Calculated properties

Calculations on Hg2Zn3S3Se2 (R3m, #160) with LDA yield a mean atomic volume of 22 Å^3/atom. Calculations on Pt5Pb3 (Cmmm, #65) with HSE06 yield a mean atomic volume of 19 Å^3/atom. With rVV10, we obtain for MgAlBF8 (Cm, #8) a mean atomic volume of 13 Å^3/atom. With HSE06, we obtain for InAl4P3As2 (Imm2) (-2.4% biaxial strain in the (001) plane) a mean atomic volume of 22 Å^3/atom.